Calculated properties

crystal & space group & case & theory & remark & result \\
\hline
2×2 adatom structure of clean Ge(111) & - & reaction BCl3(g) → BCl2* + Cl* (dissociative adsorption; BCl2 goes to the Ge rest atom and Cl to the Ge adatom) at an adatom and the nearest rest atom (bare Ge and bare Ge), 1.66 nm² cell & r²SCAN+rVV10 & not checked against measurements & pre-reaction adsorption energy, negative when bound -1.00 eV; reaction energy from separated reactants to product -0.97 eV \\
splitting of RhF$_6$* into RhF$_5$* and F* on Si-terminated RhSi(011) in the MnP structure type, indexed with b < a < c, precovered by 12.6 Si per square nanometre & - & 1.58 nm² cell & harmonic transition-state theory on rev-vdW-DF2 & this method missed its lab check on clean surfaces' barriers; the surface itself rearranges; the layer rearranges into a higher form than its reference, and a lower one may exist; the search may have missed a lower arrangement of the layer; no saddle was found on the path; may be too fast, as any rise to the separated fragments isn't counted; further bonds break past the saddle & common logarithm of the reaction probability per molecule striking the surface from the gas at 300 °C 0.0 \\
ordered Hf$_{0.5}$Zr$_{0.5}$O$_2$ & Pc & tungsten-for-hafnium substitution complexed with a lanthanum-for-zirconium substitution (WHf–LaZr), polar orthorhombic phase, Hf and Zr in alternate (001) planes, charge 0, spin 1/2, about C1 symmetry, nucleus: Zr with 7 O at 2.03 to 2.26 Å, 3.48 Å from the atom with the most spin & r²SCAN on HSE06 geometries & not checked against measurements & quadrupole interaction constant eQV_zz/h for zirconium-91 15.8 MHz \\
ferroelectric strontium bismuth tantalate & - & boron-for-strontium substitution (BSr) & r²SCAN & - & B–O nearest-neighbour bond length for charge +1 1.37 Å; displacement of B from the lattice site in charge state +1 1.59 Å \\
ruthenium aluminide & Pm$\bar{3}$m & dissolved Hf, rich limits set by the pure elements or spontaneous vacancies, ignoring other compounds & r²SCAN & this method missed its lab check; this route is in doubt & activation energy for Ru-vacancy-mediated diffusion at equilibrium under Ru-rich conditions, referenced to the most stable site 5.90 eV; equilibrium E$_a$ for Al-vacancy-assisted diffusion from the ground-state site, Ru-rich 5.90 eV; equilibrium E$_a$ for Ru-vacancy-assisted diffusion from the ground-state site, Al-rich 2.50 eV; activation energy for Al-vacancy-mediated diffusion at equilibrium under Al-rich conditions, referenced to the most stable site 8.19 eV \\
cleavage of the WI$_5$–I bond in gas-phase WI$_6$ & - & - & CCSD(T)//ωB97X-D3(BJ) & not checked against measurements; some of this molecule's thresholds have a large triples correction; the neutral has a lower form & bond dissociation energy at 0 K 0.54 eV \\
reaction HF + Si(OH)$_3$(Si(GeH$_3$)$_2$(SiH$_3$)) → SiF(OH)$_3$ + SiH(GeH$_3$)$_2$(SiH$_3$) in aqueous solution & - & undissociated molecules at 1 mol/L in pure water, no explicit solvent & r²SCAN-D4/SMD//B3LYP-D4 & checked against only a few measurements; the continuum hydrates HF too weakly & change in Gibbs energy on reaction at 25 °C -146.1 kJ/mol \\
interstitial carbon near the interface of nitridated SiO$_2$ on 4H-polytype SiC(11$\bar{2}$0) & - & 0.9 Å into the 4H-SiC from interface 2, bonded to 1 C + 2 Si at charge +2, bonded to 4 Si at charge -2 & HSE & one site in one model; one charge is only metastable; the defect moves or rebonds away from this site; its depth differs with its charge; this method missed its lab check & thermodynamic transition level ε(+2/+1) relative to the 4H-SiC valence band maximum -0.28 eV; E$_{CBM}$ − ε(+2/+1) in 4H-SiC 3.42 eV; E$_t$ − E$_v$ (+2/+1), a-SiO$_2$ 2.31 eV; E$_{CBM}$(a-SiO$_2$) − ε(+2/+1) 5.16 eV \\